Computed values

Compound & Space group & System & Theory & Remark & Result \\
\hline
zircon (ZrSiO$_{4}$) & - & tantalum in an interstitial position (Ta$_\text{i}$) & r2SCAN meta-GGA & this charge state isn't settled & nearest-neighbor Ta-O distance (charge state -2) 2.20 Å; nearest-neighbor Ta-O distance (charge state -3) 2.20 Å \\
m-ZrO$_{2}$ & - & tantalum in an interstitial position (Ta$_\text{i}$) & r2SCAN meta-GGA & - & nearest-neighbor Ta-O distance (charge state 0) 2.06 Å \\
MgZnO$_{2}$ & Pmc2$_{1}$ & tantalum in an interstitial position (Ta$_\text{i}$), an ordered alloy & DD-RSH-CAM & this charge state isn't settled & nearest-neighbor Ta-O distance (charge state +5) 1.97 Å; nearest-neighbor Ta-O distance (charge state +1) 1.92 Å \\